| Crystal | System | Theory | Remark | Adsorption energy penalty vs. the clean surface (positive = weaker binding) [eV] |
|---|---|---|---|---|
| CH3OH adsorbed on Mo(110) precovered with 1.1 PhMe per nm² | simulation cell of 1.75 nm² in the surface plane | r2SCAN+rVV10//rev-vdW-DF2 | the same calculation in rev-vdW-DF2 missed its lab check on clean surfaces; the clean surface's cell may differ in width | 0.11 |
| Rh(acac)(CO)2 adsorbed on Rh(211) precovered with 5.6 CH3 per nm² | 1.78 nm² cell, acac: acetylacetonate | optB88-vdW//rev-vdW-DF2 | the same calculation in rev-vdW-DF2 missed its lab check on clean surfaces; an adsorbed state may be short-lived | 1.75 |